First-principles data

PBEsol ΔSCF on HSE06 geometries predicts that a Si atom (bonded to 1 O at 1.76 Å and 3 C at 1.81 Å; 0.0 Å from the defect's centre; 0.6 Å into the 4H-SiC from the interface) at a Si dangling bond (backed by three C) (charge +1; 0.6 Å into the 4H-SiC from the interface) in a stack of SiO2 on 4H-SiC(1-100) (remark: atoms' shifts narrowly missed their lab check; one small model of the interface; the frozen core made Si's shifts 12% too large in test molecules) has a core-level Si 2p binding-energy shift (relative to the mean line inside the 4H-SiC without the defect) of 1.54 eV, an initial-state part of the Si 2p shift (relative to the mean line inside the 4H-SiC without the defect) of 1.37 eV and a final-state (screening) part of the Si 2p shift (relative to the mean line inside the 4H-SiC without the defect) of 0.17 eV.
DFT-r2SCAN gives an ordered alloy with Ir on 1 of 16 W sites in W [Im-3m] (neutral W15Ir cell of symmetry Pm-3m, in tension along [100], other stresses relaxed) a transverse strain (along [010], at 1% tensile strain) of -0.3 %, a transverse strain (along [010], at 2.5% tensile strain) of -0.7 %, a transverse strain (along [010], at 5% tensile strain) of -1.4 %, a transverse strain (along [010], at 7.5% tensile strain) of -2.2 %, a transverse strain (along [010], at 10% tensile strain) of -3.0 % and a transverse strain (along [010], at 12.5% tensile strain) of -3.9 %.